Compound	Space group	Functional	Result
La2Ir	P-3m1	r2SCAN+rVV10	average volume of lanthanum atoms by Bader partitioning 34.2 Å³; average volume of iridium atoms by Bader partitioning 35.0 Å³
Mo₄ZnGeC₂	P6̄m2	r2SCAN	average volume of molybdenum atoms by Bader partitioning 13.7 Å³; average volume of zinc atoms by Bader partitioning 15.9 Å³; average volume of germanium atoms by Bader partitioning 16.7 Å³; average volume of carbon atoms by Bader partitioning 9.3 Å³